Simulation summary

Calculations on an osmium-for-hafnium substitution in monoclinic hafnium oxide (charge 0, spin 1, about C1 symmetry, nucleus: O with 3 Hf at 2.07 to 2.13 Å, 2.71 Å from the atom with the most spin) with r2SCAN on HSE06 geometries (remark: in a test radical the isotropic part was over 25% off the all-electron value) yield an isotropic ¹⁷O hyperfine constant A_iso of -14.0 MHz and an A_dip(¹⁷O) (A∥ = A_iso + 2A_dip) of -3.85 MHz.
Calculations on a vacant aluminum site neighboring a hydrogen interstitial in theta-alumina (charge -1, spin 1/2, on the Al site with 4 O at a mean 1.77 Å, about Cs symmetry, nucleus: O with 2 Al at 1.89 to 1.90 Å, with the most spin) with HSE06 hybrid DFT yield an isotropic ¹⁷O hyperfine constant A_iso of -49.1 MHz, an A_dip(¹⁷O) (A∥ = A_iso + 2A_dip) of -133 MHz, a ¹⁷O quadrupole coupling constant of -15.4 MHz, an asymmetry of the EFG tensor of 0.24, a site spin magnetisation (Voronoi-cell integration) of 0.899 electrons and a s contribution to the site's PAW-sphere spin magnetisation of 0.013 electrons.